Calculated properties

[rev-vdW-DF2] reaction MoCp(NO)* → Mo(Cp)* + NO* on Mo(321) (remark: a lower path, on which other bonds change too, may exist): stretched Mo-N bond length in the TS geometry (bond breaking) = 2.65 angstrom, imaginary frequency of the transition state (magnitude, rigid slab) = 154 cm^-1, net adsorbate charge at the transition state from Bader analysis = -1.09 e, ZPE correction to E_a,fwd = 0.06 eV
[rev-vdW-DF2] reaction Mo((CH3)3CN)2(N(CH3)2)N* → Mo((CH3)3CN)2N* + N(CH3)2* on Mo/N-terminated β-Mo2N(001) (remark: the program warned about an electronic state): stretched Mo-N bond length in the TS geometry (bond breaking) = 3.43 angstrom, imaginary frequency of the transition state (magnitude, rigid slab) = 121 cm^-1, net adsorbate charge at the transition state from Bader analysis = -1.85 e, ZPE correction to E_a,fwd = -0.05 eV